Calculated properties

According to optB88-vdW//rev-vdW-DF2, the elementary step SiH₂I₂* → SiH₂I* + I* on the Ir-precovered (19.1 per nm²) Si-terminated IrSi(011) surface, axes b < a < c (periodic surface cell of 1.57 square nanometres) (remark: the same calculation in rev-vdW-DF2 missed its lab check on clean surfaces' barriers; the surface itself rearranges; an adsorbed state may be short-lived; the saddle is mainly another motion than the bond's breaking) has a transition-state energy relative to the separately adsorbed products of 2.15 eV. At the RPBE on r2SCAN geometries level, the recoil ejection of SiF(NH2)2 from the surface of reconstructed amorphous Si₃N₄ with NH₂ and NH, plus 5.2 HF per nm² (entire SiF(NH₂)₂ fragment knocked perpendicularly away from the surface, initially held by 1 Si–N bond with its Si atom 1.87 Å lower than the highest atom, lateral cell area 1.16 nm², 0 K) (remark: not checked against measurements; a learned potential made the glass) shows an energy required to fully detach neutral SiF(NH₂)₂ without re-optimisation of either fragment of 4.66 eV. According to LAK on r2SCAN geometries, an In atom (bonded to 4 O; to 5 O without the defect; 3.70 Å from the defect) at an O vacancy (charge 0; the missing O was bonded to 1 In and 2 Ga; nearest metals In at 1.3 Å, Ga at 1.6 Å, In at 3.5 Å, Ga at 3.5 Å and Ga at 3.5 Å) in amorphous In-Ga mixed oxide with a molar In-to-Ga ratio of 1:1 (remark: such values missed their lab check, which had only other elements; a learned potential made the glass; includes a lasting rearrangement of the glass) has a quadrupole coupling constant C_Q of ¹¹⁵In of 257 MHz. At the PBEsol ΔSCF on r2SCAN+rVV10 geometries level, an O atom (in Cl2MoO2; bonded to Mo) of reacted MoO2Cl2 (turned into Cl2FMoO2 (with F from the slab, on F and Ti)) on anatase TiO₂(101) fluorinated to 5.2 terminal and 5.2 bridging F per nm² (adsorbed at a surface density of 0.86 × 10¹⁴ per cm²) (remark: not checked against measurements; other products may be lower) shows an O 1s binding energy minus that of O bonded to Mo in gaseous MoO₂Cl₂ of 0.01 eV. At the r2SCAN ΔSCF on r2SCAN+rVV10 geometries level, a surface Hf atom (bonded to 5 O, and to F of the adsorbate; 4.0 Å below the adsorbate-free surface's top heavy atom) beside reacted XeF2 (split into Xe (with no bond to the surface) and 2 × F (on Hf)) on amorphous HfO₂ surface with F at an areal density of 6.7 atoms/nm² (adsorbed at a surface density of 0.84 × 10¹⁴ per cm²) (remark: its lab check passed, but had no case like this; one small patch, and a learned potential made the glass; the surface is metastable, as it has a lower form; other products may be lower; less sure for a transition metal in a compound) shows a Hf 4f7/2 CLS relative to the substrate component of 0.42 eV, an initial-state part of BE(Hf 4f7/2) − BE(substrate Hf 4f7/2) of 0.29 eV and a final-state (screening) contribution to the Hf 4f7/2 binding energy shift from the substrate line of 0.13 eV. At the ωB97M-V/C-PCM//B3LYP-D4 level, F⁻-induced W–O bond scission in the WO₃ model cluster WO₂(OH)-OWO₂OH in water (4 additional explicit H₂O, etchant at 1 mol L⁻¹, path starting with binding of the new group at the metal center) (remark: this method missed its lab check; includes the metal's uptake of water; the metal may hold too few waters; forms with a further bridge, which can be much lower, were left out) shows a free energy of the pre-reaction complex with respect to the isolated reactants at 25 °C of -109.4 kJ/mol, a relative Gibbs energy of TS1 (W-F bond forming and H transfer, 25 °C, separated reactants taken as zero) of -82.1 kJ/mol, a ΔG(INT1) at 25 °C relative to separated reactants (scissile bond intact, incoming non-water ligand coordinated to the metal) of -148.4 kJ/mol, a free energy of the hydrogen-transfer transition state TS2 with respect to the isolated reactants at 25 °C of -91.6 kJ/mol, a Gibbs energy of the 2nd intermediate with respect to the infinitely separated reactants at 25 °C (bond retained, new group other than water coordinated to the metal) of -129.1 kJ/mol and a relative Gibbs energy of TS3 (W-O scission, 25 °C, separated reactants = 0) of -110.0 kJ/mol. At the transition-state theory with Eckart tunneling on PW6B95-D3(BJ)//ωB97X-D3(BJ) level, gas-phase protolytic ligand exchange between RuCl₄ and CH₃CH(CH₃)OH forming Ru(CH₃CH(CH₃)O)Cl₃ and HCl (remark: the same calculation in ωB97M-V missed its lab check on rates; a ground state's spin is unsure) shows a log₁₀ of the second-order rate constant (cm³ molecule⁻¹ s⁻¹) in the infinite-pressure limit at 100 °C of -16.6, a log₁₀ of the second-order rate constant (cm³ molecule⁻¹ s⁻¹) in the infinite-pressure limit at 200 °C of -16.2, a log₁₀ of the second-order rate constant (cm³ molecule⁻¹ s⁻¹) in the infinite-pressure limit at 300 °C of -16.0 and a log₁₀ of the second-order rate constant (cm³ molecule⁻¹ s⁻¹) in the infinite-pressure limit at 400 °C of -15.7. According to PBE0-D3(BJ)//ωB97X-D3(BJ), the bimolecular gas-phase addition step HF + RuO₄ → RuO₃(OH)F (remark: not checked against measurements) has a ΔH‡(298 K) relative to separated reactants on the singlet surface of 100.5 kJ/mol. According to r2SCAN, an O atom (bonded to 1 In and 3 Zn; 3.34 Å from the defect) at an O vacancy (charge 0; the missing O was bonded to 1 In and 3 Zn; nearest metals In at 1.4 Å, Zn at 1.9 Å, Zn at 2.0 Å, Zn at 2.2 Å and Zn at 3.2 Å) in amorphous 2:1:3 indium-gallium-zinc oxide (remark: not checked against measurements; a learned potential made the glass; with the core hole its sign may differ) has an O 1s binding energy shift in the initial-state approximation, relative to the O mean in the pristine film of -0.53 eV and an O 1s BE shift (initial state only, same atom, defective minus pristine) of 0.08 eV. According to PBE0-D3(BJ) on r2SCAN+rVV10 geometries, the reaction Si-O + HCl → Si-Cl + H-O of one molecule with one Si-O bond in HfSiO₄ glass (one scissile bond (1.61 Å, chosen for a low TS), attacked Si center bound to 4 O, leaving-group O to 1 Si and 1 Hf at 109° to the scissile bond) (remark: the same calculation in r2SCAN+rVV10 missed its lab check on reaction energies; a learned potential made the glass; other bonds change too; the search is unsure in glasses with a metal; the molecule splits at another bond first; the attacked bond doesn't fully break) has an overall reaction energy from the free gas molecule and guest-free glass to the product (negative if downhill) of -0.02 eV. According to r2SCAN+rVV10, the reaction Si-O + NH3 → Si-NH2 + H-O of one molecule with one Si-O bond in amorphous CaMgSi2O6 (at one 1.6 Å bond picked as typical, with the attacked Si bonded to 4 O, and the leaving O to 1 Si, 1 Mg and 1 Ca at angles of 118° and 144° to the bond, in the product) (remark: a learned potential made the glass; other bonds change too) has an attacked-Si Bader charge of 3.19 e, a leaving O Bader charge of -1.34 e, a net atomic charge of the molecule's N from Bader analysis of -1.76 e and a Bader charge of the transferred hydrogen of 0.59 e. According to r2SCAN, an O atom (bonded to 4 Zn; 2.59 Å from the defect) at interstitial H (charge -1; as H on metal; nearest metals Zn at 1.7 Å, Zn at 1.8 Å, Zn at 2.2 Å, Zn at 2.7 Å and Zn at 2.7 Å) in amorphous In-Zn mixed oxide with a molar In-to-Zn ratio of 1:5 (remark: such values missed their lab check; a learned potential made the glass; usually not the lowest form at this charge) has a C_Q(¹⁷O) of 2.18 MHz and an electric-field-gradient (EFG) asymmetry η of 0.82. According to transition-state theory on r2SCAN+rVV10, a Co monomer at a close-packed step on Ag(100) (remark: this method missed its lab check on barriers) has a rate constant k(25 °C) per path for descent of the step by hopping of 0.0023 s⁻¹, a rate constant k(100 °C) per path for descent of the step by hopping of 2.6 s⁻¹, a rate constant k(250 °C) per path for descent of the step by hopping of 8000 s⁻¹ and a rate constant k(400 °C) per path for descent of the step by hopping of 690000 s⁻¹. According to PBEsol, held-flat layered hexagonal Al₀.₇₅Sc₀.₂₅N with 6.25% O substituting on the anion sublattice and 2.08% charge-compensating vacancies on the cation sublattice (Al₃₅Sc₁₂N₄₅O₃ SQS supercell, one configuration, coherent with wurtzite (0001) at +1% biaxial strain) (remark: not checked against measurements) has a relative energy with respect to the wurtzite film of 180.9 meV per formula unit. According to PBE0-D3(BJ) on r2SCAN+rVV10 geometries, the reaction Si-O + NH3 → Si-NH2 + H-O of one molecule with one Si-O bond in densified amorphous SiO2 (at one 1.64 Å bond picked for a low transition state, with the attacked Si bonded to 4 O, and the leaving O to 2 Si at an angle of 122° to the bond) (remark: the glass is a bond-switching model) has a computed HOMO–LUMO gap at Γ of the initial molecule-free cell of 8.19 eV, a computed band gap Eg of the simulation cell (Γ point, pre-reactive complex) of 7.91 eV, a computed E_LUMO − E_HOMO at Γ for the TS cell of 7.30 eV and a computed product-state energy gap of the cell at the Gamma point of 7.45 eV. According to ωB97M-V//r2SCAN+rVV10, the reaction Ga(NH2)2* + F* + NH3(g) → Ga(NH2)3* + HF(g) at a top Ga atom (originally bonded to 3 F and 2 O) on fluorinated β-Ga₂O₃(010), θ(F) = 11.6 nm⁻² (in-plane supercell area: 1.37 nm2) (remark: not checked against measurements; a state may be metastable; the surface is metastable, as it has a lower form) has a reaction energy ΔE for taking up the ligand of 0.51 eV. According to HSE06, a Cl–vacancy defect pair (Cl_O–V_O) in theta-Al₂O₃ (most stable configuration on the diffusion path) (remark: a rival form or path lies close; not checked against measurements) has a lowest principal value of the defect elastic dipole, q = +1, Fermi energy at the valence-band maximum (expansion positive) of 4.3 eV, a middle principal elastic dipole moment at charge +1, Fermi level at VBM (sign convention: positive expands the crystal) of 6.6 eV and a largest principal elastic dipole component, q = +1, Fermi level referenced to and set at the VBM (positive sign for lattice dilation) of 15.4 eV. According to PW6B95-D3(BJ)//ωB97X-D3(BJ), the gas-phase ligand exchange Rh(acac)(cod) + AlCl3 → Rh(cod)Cl + Al(acac)Cl2 (acac: acetylacetonate, cod: 1,5-cyclooctadiene) (remark: not checked against measurements; a lower saddle may exist; a far lower saddle may exist) has an enthalpy of the singlet transition state for step 2 of 2 relative to the separated reactants at 298 K of -157.3 kJ/mol. According to DD-r2SCAN, Ti-site Hg in tetragonal O₃SrTi (μ_tot(q = -1) = 1 μB, μ_tot(q = -2) = 0 μB) (remark: one charge is never the lowest (negative U); depends on the cell's size; may include a distortion of the host itself) has a mass-weighted atomic displacement between the relaxed -1 and -2 charge states of 3.67 amu^½ Å and a max. atomic displacement, -1/-2 of 0.35 Å. According to r2SCAN, O-site N in cubic O₃Sc₂ (space group Ia3̄, #206) (μ_tot(q = +1) = 0 μB, μ_tot(q = 0) = 1 μB) (remark: this method missed its lab check) has an E(+/0) - E_VBM of 0.96 eV and an E_CBM - E(+/0) of 3.48 eV. At the LAK on r2SCAN geometries level, a Zn atom (neighbours O at 1.86, 1.94, 1.97 and 2.06 Å; nearest metal In at 2.96 Å; 2.44 Å from the defect) at interstitial H (charge +1; as a hydroxyl; nearest metals Zn at 2.4 Å, Zn at 2.4 Å, Zn at 2.6 Å, Zn at 2.6 Å and In at 2.6 Å) in amorphous In-Zn mixed oxide with a molar In-to-Zn ratio of 1:3 (remark: such values missed their lab check; a learned potential made the glass) shows a C_Q(⁶⁷Zn) of 25.3 MHz and an electric-field-gradient (EFG) asymmetry η of 0.67. According to DD-PBE0 on HSE06 geometries, substitutional Au next to a vanadium interstitial in Si (charge +2, spin 1, about C2v symmetry, nucleus: Si with 4 Si at 2.35 to 2.36 Å, 4.8 Å from the atom with the most spin, mean of 2 alike) has a net spin within the atom's Voronoi cell of -0.002 electrons. According to PBEsol on r2SCAN+rVV10 geometries, a slab model of the orthorhombic Pca21 ZrO₂ (001) surface (free-standing, 6 cation layers) (c polar, 53 Å² 1×2 cell, 2 × (OH⁻ on the P+ surface, H⁺ on the P− surface), 2 Lu replacing Zr in the outermost cation layer at P+, 1 oxygen vacancy per cell) (remark: not checked against measurements; sensitive to the arrangement of H) has a doping-induced change in the vacuum level difference (positive polar surface minus negative polar surface) of 0.52 eV. According to r2SCAN on r2SCAN+rVV10 geometries, the reaction Si-Si + H2 → Si-H + H-Si of one molecule with one Si-Si bond in Si₅₂N₅₆H₁₆ supercell representing Si-rich amorphous SiN:H with 13 at% H (single representative site, bond length 2.43 Å, nearest neighbors 1 H, 2 N and 1 Si for the attacked Si and 3 N and 1 Si for the leaving Si, whose other bonds lie at 91°, 98° and 145° to the breaking bond) (remark: not checked against measurements; the glass is a bond-switching model) has an energy of the pre-reaction complex relative to the gas-phase molecule and the bare glass of 0.04 eV.